At the optB88-vdW//r2SCAN+rVV10 level, the reaction [C8H17O3P]H* + Hf(NMe2)4 → [C8H17O3P]Hf(NMe2)3* + HNMe2 (Hf(NMe2)4 = tetrakis(dimethylamido)hafnium) at a full inhibitor layer of octylphosphonic acid (bound by OctPO3H2 + OH* → PC8H18O3* + H2O; 4.1 per nm²), less one molecule per cell, on amorphous SiO₂ film surface with an areal OH density of 4.1/nm² (1.45 nm² cell) (remark: not checked against measurements; a higher saddle may lie on the way; an unconfirmed saddle; one patch of a glass that a learned potential made; the reference layer relaxed to a lower form; the slab has a lower form) shows a transition-state energy (relative to the separated reactants) of -0.75 eV and an activation barrier (from the adsorbed state) of 0.36 eV.
According to optB88-vdW//r2SCAN+rVV10, HfCl4 adsorbed on a full inhibitor layer of aniline (bound by aniline → C6H6N* + ½ H2; 3.7 per nm²), less one molecule per cell, on bare Cu(110) (1.08 nm² cell) (remark: not checked against measurements) has a molecular adsorption energy (negative if bound) of -2.17 eV.
According to optB88-vdW//r2SCAN+rVV10, the reaction C5H15N2Si* → CH3* + C4H12N2Si* at a full inhibitor layer of tris(dimethylamino)(methyl)silane (bound by SiMe(NMe2)3 → SiC5H15N2* + C2H6N*; 1.3 per nm²) on bare (110) face of tungsten (1.48 nm² cell) (remark: r2SCAN+rVV10 missed its lab check on layers' densities and losses; the products may lie far above their lowest places) has a reaction energy (to the adsorbed products) of 1.06 eV.
According to transition-state theory on r2SCAN+rVV10, tricarbonyl(trimethylenemethane)ruthenium adsorbed on a full inhibitor layer of (dimethylamino)dimethyl(octyl)silane (bound by SiMe2(nOct)(NMe2) → SiC12H28N* + ½ H2; 1.9 per nm²) on bare (0001) face of ruthenium (1.57 nm² cell, gas at 10 Pa) (remark: not checked against measurements; it binds more strongly between the inhibitors; with estimated vibrations) has a log10 of the equilibrium fractional coverage by the intact molecule, ignoring reactions (250 °C) of -4.8.
According to rev-vdW-DF2//r2SCAN+rVV10, the reaction C4H10O3P* + H2O → BuPO3H2 + OH* at a full inhibitor layer of butylphosphonic acid (bound by BuPO3H2 + OH* → PC4H10O3* + H2O; 5.4 per nm²) on amorphous Al₂O₃ film surface with an areal OH density of 7.2/nm² (1.11 nm² cell) (remark: r2SCAN+rVV10 missed its lab check on layers' densities and losses; one patch of a glass that a learned potential made; the reference surface relaxed to a lower form; the slab has a lower form) has an activation barrier (from the adsorbed state) of 0.84 eV and a transition-state energy (relative to the separated reactants) of 0.54 eV.
At the transition-state theory on rev-vdW-DF2//r2SCAN+rVV10 level, the reaction C4H9S* + H* → BuSH at a full inhibitor layer of butanethiol (bound by BuSH + NH2* → C4H9S* + NH3; 3.8 per nm²) on aminated monoclinic HfO2(001), with 3.8 bridging NH2 and 3.8 bridging OH per nm² (1.06 nm² cell) (remark: r2SCAN+rVV10 missed its lab check on layers' densities and losses; the slab has a lower form) shows a Arrhenius activation energy of desorption of the gaseous product (250 °C) of 0.97 eV and a log10 of the rate constant of desorption of the gaseous product in s⁻¹ (250 °C) of 8.5.
At the r2SCAN+rVV10 level, the reaction [C7H5O2]* + MoCl5 → Cl* + [C7H5O2]MoCl4* at a full inhibitor layer of benzoic acid (bound by PhCOOH → C7H5O2* + ½ H2; 5.6 per nm²) on pristine TiN(100) (1.78 nm² cell) (remark: not checked against measurements; from a constrained structure, not a true saddle; its electronic state is in doubt) shows a transition-state energy (relative to the separated reactants) of 7.53 eV.
According to transition-state theory on rev-vdW-DF2//r2SCAN+rVV10, the reaction N-H* + Cu(hfac)2 → N-Cu(hfac)* + Hhfac (Cu(hfac)2 = bis(hexafluoroacetylacetonato)copper) on amorphous Si3N4 with 4.3 NH2 and 4.3 NH per nm² (2.33 nm² cell, gas at 10 Pa) (remark: not checked against measurements; a lower, reacted state exists; its edge-sharing tetrahedra may be unusually reactive; one patch of a glass that a learned potential made; the slab has a lower form; with estimated vibrations) has a Arrhenius activation energy of desorption of the gaseous product (250 °C) of 0.56 eV and a log10 of the rate constant of desorption of the gaseous product in s⁻¹ (250 °C) of 12.5.
According to transition-state theory on optB88-vdW//r2SCAN+rVV10, the reaction N-H* + Ru(EtCp)2 → N-Ru(EtCp)* + EtCpH (Ru(EtCp)2 = bis(ethylcyclopentadienyl)ruthenium) on θ-TaN(0001) with every next-layer N site taken by NH (0.89 nm² cell, gas at 10 Pa) (remark: not checked against measurements; its electronic state is in doubt) has a Arrhenius activation energy of desorption of the gaseous product (250 °C) of 0.78 eV and a log10 of the rate constant of desorption of the gaseous product in s⁻¹ (250 °C) of 9.5.
According to transition-state theory on optB88-vdW//r2SCAN+rVV10, the reaction Hf(OiPr)4 → Hf(OiPr)3* + OiPr* (Hf(OiPr)4 = tetraisopropoxohafnium) on bare Co(0001) (1.47 nm² cell, gas at 10 Pa) (remark: r2SCAN+rVV10 missed its lab check on sticking probabilities) has a log10 of the rate constant of the reaction from the adsorbed state in s⁻¹ (250 °C) of 8.5.
According to transition-state theory on r2SCAN+rVV10, the reaction C3H10NSi* → CH3* + C2H7NSi* at a full inhibitor layer of hexamethyldisilazane (bound by SiMe3(NHSiMe3) → SiC3H10N* + SiC3H9*; 1.3 per nm²) on bare (110) face of molybdenum (1.54 nm² cell) (remark: this method missed its lab check on layers' densities and losses; with estimated vibrations) has a Arrhenius activation energy of the forward reaction (250 °C) of 0.78 eV, a log10 of the prefactor of the forward reaction in s⁻¹ (250 °C) of 12.5, a log10 of the rate constant of the forward reaction in s⁻¹ (250 °C) of 4.9 and a log10 of the forward rate per site in s⁻¹, ignoring the reverse reaction (250 °C) of 4.9.
According to HSE06-D3(BJ)//r2SCAN+rVV10, MoCl5 adsorbed on a full inhibitor layer of butylphosphonic acid (bound by BuPO3H2 + OH* → PC4H10O3* + H2O; 3.4 per nm²) on amorphous MoO₃ with 4.1 × 10¹⁴ OH/cm² (model of Mo native oxide) (1.46 nm² cell) (remark: not checked against measurements; includes a rearrangement of the surface; one patch of a glass that a learned potential made) has a molecular adsorption energy (negative if bound) of -1.02 eV.